Simulation summary

Calculations on an additional F atom in a-Ta4N5 (in one cell, at the highest saddle of the easiest endless path, with nearby atoms Ta 2.00, Ta 2.15, N 2.16, N 2.21 Å away, without zero-point energy) with PBEsol on rescaled r2SCAN geometries (remark: not checked against measurements; for H in metallic glasses such barriers are mostly above the measured ones; a learned potential made the glass) yield a permeability activation energy EΦ per atom referenced to F2(g) of -1.03 eV and a diffusion activation energy ED of 2.95 eV.
With PBEsol on rescaled r2SCAN geometries, we obtain for an additional H atom in a-TiN (in one cell, at the highest saddle of the easiest endless path, with nearby atoms N 1.40, Ti 1.78, Ti 2.26 Å away, without zero-point energy) (remark: not checked against measurements; for H in metallic glasses such barriers are mostly above the measured ones; a learned potential made the glass) a permeability activation energy EΦ per atom referenced to H2(g) of 0.96 eV and a diffusion activation energy ED of 1.62 eV.
With PBEsol on rescaled r2SCAN geometries, we obtain for an additional O atom in a-Ru70Ta30 (mean over sampled cells, zero-point vibrations neglected) (remark: not checked against measurements; for H in metallic glasses such barriers are mostly above the measured ones; a learned potential made the glass) an activation energy of permeability (per atom, from triplet-state O2 gas) of -0.80 eV.
With RPBE on rescaled r2SCAN geometries, we obtain for an additional H atom in a-W2N (in one cell, at the highest saddle of the easiest endless path, with nearby atoms W 1.77, W 1.90, W 1.91, W 2.24 Å away, without zero-point energy) (remark: not checked against measurements; for H in metallic glasses such barriers are mostly above the measured ones; a learned potential made the glass) a permeability activation energy EΦ per atom referenced to H2(g) of 0.81 eV and a diffusion activation energy ED of 0.96 eV.
Calculations on an extra H atom in amorphous WN (mean over cells, without zero-point energy) with RPBE on rescaled r2SCAN geometries (remark: not checked against measurements; for H in metallic glasses such barriers are mostly above the measured ones; a learned potential made the glass) yield a permeability activation energy EΦ per atom referenced to H2(g) of 1.34 eV and a diffusion activation energy ED of 1.43 eV.
Calculations on an additional C atom in a-W2N (in one cell, at the highest saddle of the easiest endless path, with nearby atoms W 1.97, W 2.05, W 2.13, W 2.13, W 2.13 Å away, without zero-point energy) with DFT-r2SCAN (remark: not checked against measurements; for H in metallic glasses such barriers are mostly above the measured ones; a learned potential made the glass) yield an activation energy of permeation (per atom, from diamond) of 2.24 eV and a diffusion activation energy ED of 2.51 eV.
Calculations on an additional O atom in a-Ru37Ta37N26 (in one cell, at the highest saddle of the easiest endless path, with nearby atoms Ta 2.02, Ru 2.03, Ru 2.05, Ta 2.16, Ta 2.53 Å away, without zero-point energy) with DFT-r2SCAN (remark: not checked against measurements; for H in metallic glasses such barriers are mostly above the measured ones; a learned potential made the glass) yield an activation energy of permeability (per atom, from triplet-state O2 gas) of -0.98 eV and a diffusion activation energy ED of 2.53 eV.
Calculations on an additional O atom in a-Ta4N (in one cell, at the highest saddle of the easiest endless path, with nearby atoms Ta 2.02, Ta 2.05, Ta 2.08, Ta 2.09 Å away, without zero-point energy) with RPBE on rescaled r2SCAN geometries (remark: not checked against measurements; for H in metallic glasses such barriers are mostly above the measured ones; a learned potential made the glass) yield an activation energy of permeability (per atom, from triplet-state O2 gas) of -2.01 eV.
Calculations on an extra C atom in amorphous Ta4N5 (in one cell, at the highest saddle of the easiest endless path, with nearby atoms N 1.50, Ta 2.02, Ta 2.06, Ta 2.37 Å away, without zero-point energy) with PBEsol on rescaled r2SCAN geometries (remark: not checked against measurements; for H in metallic glasses such barriers are mostly above the measured ones; a learned potential made the glass) yield an activation energy of permeation (per atom, from diamond) of 3.52 eV and a diffusion activation energy ED of 3.26 eV.
With DFT-r2SCAN, we obtain for an additional F atom in a-Ti35Al15N50 (in one cell, at the highest saddle of the easiest endless path, with nearby atoms Ti 2.00, Al 2.27, N 2.28 Å away, without zero-point energy) (remark: not checked against measurements; for H in metallic glasses such barriers are mostly above the measured ones; a learned potential made the glass) a permeability activation energy EΦ per atom referenced to F2(g) of -2.32 eV.
Calculations on an additional N atom in a-Ta2N (in one cell, at the highest saddle of the easiest endless path, with nearby atoms Ta 2.00, Ta 2.03, Ta 2.18, Ta 2.22, Ta 2.54 Å away, without zero-point energy) with PBEsol on rescaled r2SCAN geometries (remark: not checked against measurements; exchange with the host's own atoms wasn't searched, and may be easier; for H in metallic glasses such barriers are mostly above the measured ones; a learned potential made the glass) yield a permeability activation energy EΦ per atom referenced to N2(g) of -0.59 eV and a diffusion activation energy ED of 2.15 eV.
Calculations on an additional O atom in a-Ta50N32O18 (in one cell, at the highest saddle of the easiest endless path, with nearby atoms Ta 1.93, Ta 1.97, Ta 2.30, Ta 2.41 Å away, without zero-point energy) with DFT-r2SCAN (remark: not checked against measurements; the chain of hops may not join up in DFT; exchange with the host's own atoms wasn't searched, and may be easier; for H in metallic glasses such barriers are mostly above the measured ones; a learned potential made the glass) yield an activation energy of permeability (per atom, from triplet-state O2 gas) of -2.66 eV and a diffusion activation energy ED of 1.78 eV.
Calculations on an extra H atom in amorphous Ta36Si14N50 (in one cell, at the highest saddle of the easiest endless path, with nearby atoms N 1.24, N 1.44, Ta 2.02 Å away, without zero-point energy) with RPBE on rescaled r2SCAN geometries (remark: not checked against measurements; for H in metallic glasses such barriers are mostly above the measured ones; a learned potential made the glass) yield a permeability activation energy EΦ per atom referenced to H2(g) of 1.12 eV and a diffusion activation energy ED of 1.39 eV.
Calculations on an extra Cl atom in amorphous Ti35Si22N43 (in one cell, at the highest saddle of the easiest endless path, with nearby atoms Si 2.52, Ti 2.54, N 2.60, Si 2.61, Ti 2.61, Ti 2.62, N 2.64, N 2.81, N 2.87, Ti 3.02 Å away, without zero-point energy) with RPBE on rescaled r2SCAN geometries (remark: not checked against measurements; the chain of hops may not join up in DFT; for H in metallic glasses such barriers are mostly above the measured ones; a learned potential made the glass) yield a permeability activation energy EΦ per atom referenced to Cl2(g) of 2.19 eV.
Calculations on an additional F atom in a-WN (in one cell, at the highest saddle of the easiest endless path, with nearby atoms W 1.94, N 2.13, W 2.35 Å away, without zero-point energy) with PBEsol on rescaled r2SCAN geometries (remark: not checked against measurements; for H in metallic glasses such barriers are mostly above the measured ones; a learned potential made the glass) yield a permeability activation energy EΦ per atom referenced to F2(g) of 0.19 eV and a diffusion activation energy ED of 2.78 eV.
With PBEsol on rescaled r2SCAN geometries, we obtain for an additional O atom in a-W2C (mean over sampled cells, zero-point vibrations neglected) (remark: not checked against measurements; an unconverged hop may be higher; for H in metallic glasses such barriers are mostly above the measured ones; a learned potential made the glass) an activation energy of permeability (per atom, from triplet-state O2 gas) of 0.29 eV and a diffusion activation energy ED of 2.41 eV.
Calculations on an additional B atom in a-Ta2N (in one cell, at the highest saddle of the easiest endless path, with nearby atoms N 2.13, Ta 2.15, Ta 2.19, Ta 2.26, Ta 2.31, Ta 2.63 Å away, without zero-point energy) with PBEsol on rescaled r2SCAN geometries (remark: not checked against measurements; for H in metallic glasses such barriers are mostly above the measured ones; a learned potential made the glass) yield an activation energy of permeation (per atom, from α-rhombohedral B) of 1.85 eV and a diffusion activation energy ED of 3.47 eV.
Calculations on an extra C atom in amorphous TiSi (in one cell, at the highest saddle of the easiest endless path, with nearby atoms Si 1.89, Ti 1.99, Ti 2.00, Ti 2.08 Å away, without zero-point energy) with PBEsol on rescaled r2SCAN geometries (remark: not checked against measurements; for H in metallic glasses such barriers are mostly above the measured ones; a learned potential made the glass) yield an activation energy of permeation (per atom, from diamond) of 1.60 eV and a diffusion activation energy ED of 2.15 eV.
With PBEsol on rescaled r2SCAN geometries, we obtain for an additional H atom in a-Pd80Si20 (mean over sampled cells, zero-point vibrations neglected) (remark: the same calculation in r2SCAN missed its lab check on diffusion barriers; for H in metallic glasses such barriers are mostly above the measured ones; a learned potential made the glass) a permeability activation energy EΦ per atom referenced to H2(g) of 0.06 eV and a diffusion activation energy ED of 0.40 eV.
Calculations on an additional Cl atom in a-TaN (in one cell, at the highest saddle of the easiest endless path, with nearby atoms Ta 2.36, Ta 2.38, N 2.44, Ta 2.44, N 2.50, N 2.57, N 2.64, N 2.68, Ta 2.69 Å away, without zero-point energy) with PBEsol on rescaled r2SCAN geometries (remark: not checked against measurements; the glass itself settled at a saddle, which makes this unsure; for H in metallic glasses such barriers are mostly above the measured ones; a learned potential made the glass) yield a permeability activation energy EΦ per atom referenced to Cl2(g) of 3.26 eV.
Calculations on an extra O atom in amorphous Ta36Si14N50 (in one cell, at the highest saddle of the easiest endless path, with nearby atoms Si 1.67, Ta 2.02, Ta 2.08 Å away, without zero-point energy) with RPBE on rescaled r2SCAN geometries (remark: not checked against measurements; one hop may have a higher saddle; the chain of hops may not join up in DFT; for H in metallic glasses such barriers are mostly above the measured ones; a learned potential made the glass) yield an activation energy of permeability (per atom, from triplet-state O2 gas) of -1.20 eV and a diffusion activation energy ED of 2.13 eV.
Calculations on an additional O atom in a-Ta4N5 (in one cell, at the highest saddle of the easiest endless path, with nearby atoms Ta 1.96, Ta 2.05, Ta 2.11, N 2.15 Å away, without zero-point energy) with RPBE on rescaled r2SCAN geometries (remark: not checked against measurements; for H in metallic glasses such barriers are mostly above the measured ones; a learned potential made the glass) yield an activation energy of permeability (per atom, from triplet-state O2 gas) of -0.95 eV.
With RPBE on rescaled r2SCAN geometries, we obtain for an additional H atom in a-TiSi (in one cell, at the highest saddle of the easiest endless path, with nearby atoms Si 1.70, Ti 1.80, Ti 1.84 Å away, without zero-point energy) (remark: not checked against measurements; for H in metallic glasses such barriers are mostly above the measured ones; a learned potential made the glass) a permeability activation energy EΦ per atom referenced to H2(g) of 0.73 eV and a diffusion activation energy ED of 1.01 eV.
Calculations on an additional H atom in a-Ti60Ni40 (in one cell, at the highest saddle of the easiest endless path, with nearby atoms Ni 1.63, Ni 1.65, Ti 1.93, Ti 2.22, Ti 2.32 Å away, without zero-point energy) with DFT-r2SCAN (remark: this method missed its lab check on diffusion barriers; for H in metallic glasses such barriers are mostly above the measured ones; a learned potential made the glass) yield a permeability activation energy EΦ per atom referenced to H2(g) of -0.09 eV and a diffusion activation energy ED of 0.70 eV.